DFT results

r2SCAN+rVV10 run on 2D heterostructure MgAl₂Se₄/BiOBr finished: interlayer adhesion energy = 11.2 meV Å⁻², interlayer spacing = 3.55 Å, interface dipole potential step = 0.0331 eV
r2SCAN+rVV10 run on WSi2N4 on PbBi2Te4 finished: interlayer adhesion energy = 16.2 meV Å⁻², interlayer spacing = 3.52 Å, interface dipole potential step = -0.140 eV
r2SCAN+rVV10 run on 2D heterostructure Mg(OH)₂/PtSSe finished: interlayer adhesion energy = 13.6 meV Å⁻², interlayer spacing = 2.44 Å, interface dipole potential step = -0.251 eV
r2SCAN+rVV10 run on 2D heterostructure PtTe₂/PdSe₂ finished: interlayer adhesion energy = 16.3 meV Å⁻², interlayer spacing = 3.36 Å, interface dipole potential step = -0.0916 eV
r2SCAN+rVV10 run on Mo0.25W0.75Se2 on MoSe2 finished: interlayer adhesion energy = 17.3 meV Å⁻², interlayer spacing = 3.55 Å, interface dipole potential step = 0.00329 eV
r2SCAN+rVV10 run on 2D heterostructure CdCl₂/BiClTe finished: interlayer adhesion energy = 9.46 meV Å⁻², interlayer spacing = 3.55 Å, interface dipole potential step = -0.0519 eV
r2SCAN+rVV10 run on 2D heterostructure YOI/Bi₂Te₂S finished: interlayer adhesion energy = 11.7 meV Å⁻², interlayer spacing = 3.82 Å, interface dipole potential step = -0.0934 eV
r2SCAN+rVV10 run on 2D heterostructure BN/MoSe₂ finished: interlayer adhesion energy = 17.2 meV Å⁻², interlayer spacing = 3.51 Å, interface dipole potential step = -0.163 eV
r2SCAN+rVV10 run on 2D heterostructure PtS₂/MoₓW₁₋ₓTe₂ (x = 0.75) finished: interlayer adhesion energy = 15.9 meV Å⁻², interlayer spacing = 3.60 Å, interface dipole potential step = 0.155 eV
r2SCAN+rVV10 run on 2D heterostructure MgCl₂/MoO₃ finished: interlayer adhesion energy = 7.30 meV Å⁻², interlayer spacing = 2.98 Å, interface dipole potential step = -0.00540 eV
r2SCAN+rVV10 run on 2D heterostructure MoₓW₁₋ₓSe₂ (x = 0.75)/PtTeS finished: interlayer adhesion energy = 16.5 meV Å⁻², interlayer spacing = 3.35 Å, interface dipole potential step = -0.226 eV
r2SCAN+rVV10 run on 2D heterostructure SnSe₂/ZrSSe finished: interlayer adhesion energy = 13.3 meV Å⁻², interlayer spacing = 3.47 Å, interface dipole potential step = -0.0725 eV